Calculated properties

zirconium ditelluride (ZrTe2) in P-3m1, isolated sheet, number of layers: 1 by PBE+D3(BJ) → average nearest-neighbour interatomic distance 2.897 angstrom, distance between the outermost atomic planes 3.667 angstrom, length of lattice vector a 3.885 angstrom
Bi4TeS5, isolated sheet by PBE0@PBE → E_vac − E_VBM 7.02 eV
BiSbSe3 in R3m, isolated sheet, thickness of 3 layers by HSEsol → calculated direct band gap 0.511 eV
La2AgCuSb4 in P-4m2, neutral Sb vacancy (site 2 of 3), 32 atoms per supercell by PBE+D3 → near-Fermi-level density of states (DOS, window half-width ≈ 0.4 eV) 0.273 states/eV per atom
Mg2Cu2SnSb in Pmn21 by PBEsol → mean atomic volume 19.4 Å³ per atom
PdSe in P42/m, Sb substituting for Pd (site 3 of 3), 1 in 16 by PBE → substitutional energy 0.32 eV
GaAlO3 in R32, Al-site Zn, 1/8 substitution by PBEsol → length of lattice vector a 4.910 angstrom, c 13.28 angstrom, mean dopant-site bond length (CN = 6) 2.048 angstrom, volumetric strain based on volume per atom 1.203 %
In2Al3As4Sb in Cm, As-site Se (site 4 of 4), 1/12 substitution by vdW-DF-cx (remark: doubtful) → total spin magnetic moment of the cell 0.101 μ_B, highest spin moment of any atom 0.020 μ_B
Li2Sb2Se3S in Pm by PW91 → ΔHf -0.66 eV atom⁻¹
sodium lanthanum oxide (NaLaO2) in I41/amd, (001) surface, t_film = 11.4 Å by PBEsol → calculated direct band gap 2.115 eV
zinc-blende TiC in F-43m, neutral C interstitial, 54-atom cell, Ti-rich by SevenNet-l3i5 (machine-learned potential) → defect formation energy 0.66 eV
InGaMgO4 in R3m by PBE+D3 → calculated width of the largest electronic gap close to EF 1.889 eV, calculated ε(lowest unoccupied) − ε(highest occupied) 1.889 eV
Na3In in Fm-3m by LDA → calculated band gap 0.00 eV
gallium selenide (GaSe) in P63/mmc, (10-10) surface, t_film = 6.5 Å by PBE → near-Fermi-level density of states (DOS, window half-width ≈ 0.2 eV) 0.362 states/eV per atom
Mo2WFe3Ge2 in Pmm2 by PBE → near-Fermi-level density of states (DOS, window half-width ≈ 0.4 eV) 0.862 states/eV per atom, spin polarisation in the vicinity of the Fermi level -24.08 %, highest spin moment of any atom 2.277 μ_B
Heusler MnNi2Ge by PBEsol → near-Fermi-level density of states (DOS, window half-width ≈ 0.2 eV) 0.673 states/eV per atom, ⟨vF⟩ 4.029 10⁵ m/s, spin polarisation in the vicinity of the Fermi level -23.77 %, highest spin moment of any atom 3.421 μ_B
GaAlSb2 in Cm by WC (remark: doubtful: it includes the strain energy of another functional's geometry) → ΔHf 0.03 eV atom⁻¹
In2Ga3As3N2 in C2 by HSE06+D3(BJ) (remark: doubtful: the step to a band edge, which was taken from another method's bands, may not hold here) → calculated band gap 0.49 eV
boron phosphide (BP), slab model of the (110) surface, ca. 10 Å thick by LAK → E_vac − E_VBM 5.90 eV
BiIn2SbTe6 in Cm, isolated sheet, number of layers: 1 by rev-vdW-DF2 (remark: doubtful) → E_vac − E_VBM 5.17 eV
MoWS3Se in P3m1, Se-site As (next to 3 Mo), 1/6 substitution by PBE+D3(BJ) → length of lattice vector a 3.183 angstrom, c 24.32 angstrom, mean dopant-site bond length (CN = 3) 2.543 angstrom, volumetric strain based on volume per atom -0.598 %
FeB-type TiSi in Pnma, Ge substituting for Si, 1 in 16 by r²SCAN → near-Fermi-level density of states (DOS, window half-width ≈ 0.4 eV) 0.382 states/eV per atom
CeO2 in I4/mmm, N substituting for O, under +1.6% of biaxial strain in the (001) plane, 1 in 16 by HSE06 (remark: doubtful) → calculated width of the largest electronic gap close to EF 1.903 eV; vs experiment: undoped CeO2 (cubic, Fm-3m): band gap 3.2 eV
HfSiC2 in P63mc by PET-OMat-S (machine-learned potential) → lowest zone-center optical phonon frequency (negative if imaginary) 35.21 cm⁻¹